DFT results

According to HSE06 on r2SCAN geometries, the O atom (of those within 4 Å) whose 1s level changes most at an O vacancy holding one H (charge +1) in amorphous oxide with a metal composition of In:Ga:Zn = 3:2:1 (remark: such values missed their lab check; a learned potential made the glass; some sites include a lasting rearrangement of the glass) has a mean abs(C_Q) of ¹⁷O bonded to 3 In and 1 Ga (5 sites) of 2.54 MHz, a mean abs(C_Q) of ¹⁷O bonded to 1 In and 2 Ga (3 sites) of 4.85 MHz and an average absolute quadrupolar coupling constant C_Q of O-17, 3 sites bonded to 1 In, 2 Ga and 1 Zn of 2.25 MHz.
At the LAK on r2SCAN geometries level, the O atom (of those within 4 Å) whose 1s level changes most at an O vacancy (charge +2) in amorphous In-Ga oxide (In:Ga = 1:2) (remark: such values missed their lab check; a learned potential made the glass; some sites include a lasting rearrangement of the glass) shows a mean abs(C_Q) of ¹⁷O bonded to 2 In and 2 Ga (6 sites) of 1.68 MHz and a mean abs(C_Q) of ¹⁷O bonded to 1 In and 2 Ga (16 sites) of 4.99 MHz.
At the r2SCAN level, a hydroxyl's O at interstitial H (charge +1) in a-Ga-Zn-O (cation ratio Ga:Zn = 2:1) (remark: such values missed their lab check; a learned potential made the glass; some sites include a lasting rearrangement of the glass) shows a mean abs(C_Q) of ¹⁷O bonded to 1 Ga and 2 Zn (8 sites) of 5.14 MHz.
At the HSE06 on r2SCAN geometries level, a hydroxyl's O at interstitial H (charge -1; with two electrons trapped on metals) in InGaZnO4 in a low-density amorphous state at 5.24 g/cm³ (remark: such values missed their lab check; a learned potential made the glass; some sites may ionize in a larger cell; some sites aren't minima in HSE06; most sites include a lasting rearrangement of the glass; most sites are probably less stable than at charge +1) shows an absolute value of C_Q(¹⁷O), averaged over 34 sites of 6.19 MHz, an unsigned ¹⁷O QCC (C_Q), min. over 34 sites of 3.89 MHz, a highest absolute value of C_Q(¹⁷O) across 34 sites of 7.48 MHz and a 1σ scatter of absolute ¹⁷O C_Q values over 34 sites of 0.88 MHz.
According to r2SCAN, a hydroxyl's O at interstitial H (charge -1; with two electrons trapped on metals) in a-In-Zn-O (cation ratio In:Zn = 1:5) (remark: such values missed their lab check; a learned potential made the glass; most sites may ionize in a larger cell; some sites include a lasting rearrangement of the glass; most sites are probably less stable than at charge +1) has an absolute value of C_Q(¹⁷O), averaged over 24 sites of 4.93 MHz, an unsigned ¹⁷O QCC (C_Q), min. over 24 sites of 3.17 MHz, a highest absolute value of C_Q(¹⁷O) across 24 sites of 6.98 MHz, a 1σ scatter of absolute ¹⁷O C_Q values over 24 sites of 1.10 MHz, a mean abs(C_Q) of ¹⁷O bonded to 1 In and 2 Zn (8 sites) of 4.41 MHz and an average of abs(C_Q) for oxygen-17 over the 3 sites where it is bound to 2 Zn of 5.39 MHz.
At the LAK on r2SCAN geometries level, the O atom (of those within 4 Å) whose 1s level changes most at an O vacancy (charge 0) in amorphous oxide with a metal composition of In:Ga:Zn = 1:3:2 (remark: such values missed their lab check; a learned potential made the glass; some sites include a lasting rearrangement of the glass) shows an absolute value of C_Q(¹⁷O), averaged over 32 sites of 3.96 MHz, an unsigned ¹⁷O QCC (C_Q), min. over 32 sites of 1.55 MHz, a highest absolute value of C_Q(¹⁷O) across 32 sites of 5.78 MHz, a 1σ scatter of absolute ¹⁷O C_Q values over 32 sites of 1.21 MHz, a mean abs(C_Q) of ¹⁷O bonded to 2 Ga and 1 Zn (10 sites) of 4.61 MHz and a mean abs(C_Q) of ¹⁷O bonded to 1 Ga and 3 Zn (5 sites) of 3.22 MHz.
At the HSE06 on r2SCAN geometries level, a hydroxyl's O at interstitial H (charge +1) in amorphous In-Ga-Zn oxide (In:Ga:Zn = 1:3:6) (remark: such values missed their lab check; a learned potential made the glass; some sites aren't minima in HSE06; some sites include a lasting rearrangement of the glass) shows a mean abs(C_Q) of ¹⁷O bonded to 1 In and 1 Zn (3 sites) of 7.30 MHz, a mean abs(C_Q) of ¹⁷O bonded to 1 In and 2 Zn (6 sites) of 4.48 MHz and an average of abs(C_Q) for oxygen-17 over the 8 sites where it is bound to 3 Zn of 4.62 MHz.